Calculated properties

We ran scalar-relativistic r²SCAN on an isolated pair of neutral Mo and In atoms (lowest electronic state found) and found that its E(HOMO) at a distance of 0.8 Å is -3.79 eV, its E(HOMO) at a distance of 0.9 Å is -3.81 eV, its E(HOMO) at a distance of 1 Å is -3.81 eV, its E(HOMO) at a distance of 1.1 Å is -3.83 eV, its E(HOMO) at a distance of 1.2 Å is -3.93 eV and its E(HOMO) at a distance of 1.3 Å is -4.20 eV.
We ran r²SCAN+rVV10 on benzotriazole adsorbed on bare NiSi(010), in the setting Pnma, whose b is the shortest axis (coverage 0.89 per nm², intact) (remark: the thin slab distorts; the surface is metastable, as it has a lower form) and found that its shortest bond from adsorbate N to surface Ni is 2.13 Å, its shortest bond from adsorbate N to surface Si is 1.80 Å, its largest change in nitrogen-nitrogen bond length on adsorption is 0.134 Å, its largest-magnitude change in C-N bond length on adsorption (signed) is 0.074 Å and its largest change in carbon-carbon bond length on adsorption is -0.016 Å.
When a Ti$_{\mathrm{i}}$ center in HZO (HfZrO$_{4}$) in P2$_{1}$ (atomically ordered alloy) is calculated with DFT-r2SCAN (remark: the spin is unsure; a lower state may be missing; this charge state isn't settled), the on-site magnetic moment of Ti in the +3 charge state, integrated over the PAW sphere is 0.64 μ_B, the on-site magnetic moment of Ti in the +2 charge state, integrated over the PAW sphere is 1.23 μ_B and the on-site magnetic moment of Ti in the +1 charge state, integrated over the PAW sphere is 0.66 μ_B.
When the aqueous-phase hydrolysis of the Si-O linkage by H$_{3}$O⁺ in the Si(OH)$_{3}$-OSi(OH)$_{3}$ cluster representing SiO$_{2}$ (1 further explicit water, etchant at 1 mol/L, associative path) is calculated with ωB97M-V/C-PCM//B3LYP-D4 (remark: this method missed its lab check; with so few waters the separated reactants lie too high, so the etchant seems too reactive), the effective activation Gibbs energy at 25 °C (maximum rise above the lowest preceding minimum, reactants included) is 73.3 kJ mol⁻¹ and the log10 of the pseudo-first-order Eyring rate constant per bond in s⁻¹ at 25 °C and 1 mol/L etchant is 0.0.
We ran ωB97M-V//r²SCAN+rVV10 on CH$_{3}$(ads) on surface-fluorinated monoclinic-phase HfO$_{2}$($\bar{1}$11) with 18.3 F per 100 Å² (molecular adsorbate, areal density 0.76 nm⁻²) (remark: not checked against measurements; the surface is metastable, as it has a lower form) and found that its adsorption energy (negative if bound) is -0.33 eV.
We ran r²SCAN-D4//ωB97X-D3(BJ) on the gas-phase dissociative electron attachment e⁻ + W(CO)5 → W(CO)4⁻ + CO (remark: not checked against measurements) and found that its thermochemical threshold at 0 K is -0.08 eV.
When the dipolar dissociation (DD) channel e⁻ + CBrI$_{3}$ → I⁻ + [CBrI$_{2}$]⁺ + e⁻ (gas phase) is calculated with B2GP-PLYP-D3(BJ)//ωB97X-D3(BJ) (remark: not checked against measurements), the thermochemical threshold at 0 K is 6.23 eV.
We ran ωB97M-V/SMD//B3LYP-D4 on aqueous-phase Ge–H bond cleavage by H2O in a GeH(GeH$_{3}$)F–H cluster representing germanium (3 additional explicit water molecules, pure water, associative mechanism) (remark: this method missed its lab check; no saddle was found, so a constrained structure stands in for it) and found that its ΔG$_{TS1}$ relative to the sum of the isolated reactants (Ge–O bond making, T = 25 °C) is 22.6 kJ mol⁻¹.
When the C$_{\mathrm{S}}$–C$_{\mathrm{S}}$ center in 2H-tungsten disulphide (2H polytype, at the measured lattice, charge -2, atom: W with 2 C at 2.03 Å and 4 S at 2.39 Å, 2.0 Å from the defect) is calculated with r²SCAN ΔSCF (remark: such values missed their lab check, which had only other elements), the W 4f core-level shift relative to the perfect crystal is -1.35 eV, the initial-state W 4f binding-energy shift with respect to the pristine crystal is -1.42 eV and the final-state contribution to the W 4f core-level shift relative to the perfect crystal is 0.07 eV.
When polar o-Hf$_{0.5}$Zr$_{0.5}$O$_{2}$ co-doped on the cation sublattice with Y (12.5%) and Nb (12.5%) (zero stress, one Hf$_{12}$Zr$_{12}$Y$_{4}$Nb$_{4}$O$_{64}$ special quasirandom structure (SQS)) is calculated with HSE06 on r²SCAN+rVV10 geometries (remark: not checked against measurements), the calculated energy gap (counting any defect levels) is 4.55 eV.
When a Cu$_{\mathrm{Si}}$ center in zinc-blende SiGe (an ordered alloy, charge -2, spin 1/2, about Cs symmetry, nucleus: Ge with 1 Cu at 2.32 Å and 3 Si at 2.37 to 2.42 Å, 3.72 Å from the atom with the most spin, mean of 2 alike) is calculated with DD-PBE0 on HSE06 geometries, the Voronoi spin population of the atom is 0.058 electrons.
When a stack of nitrided SiO2 on Si0.75Ge0.25(110) strained to Si (heterointerface 1) is calculated with DFT-HSE06 (remark: one small model of the interface; this method missed its lab check), the hole barrier from Si$_{0.75}$Ge$_{0.25}$ into amorphous SiO$_{2}$ (VBM of Si$_{0.75}$Ge$_{0.25}$ minus VBM of amorphous SiO$_{2}$) is 3.77 eV and the conduction band offset (CBO) of amorphous SiO$_{2}$ relative to Si$_{0.75}$Ge$_{0.25}$, positive if the amorphous SiO$_{2}$ CBM is higher is 2.80 eV.